## TiNbC (space group P3m1), P3m1 order with 25% unlike pairs
HSE06 results
remark: doubtful: it includes the strain energy of another functional's geometry
relative energy vs. the P-3m1 ordering with 12% heteroatomic pairs: 13.41 meV per atom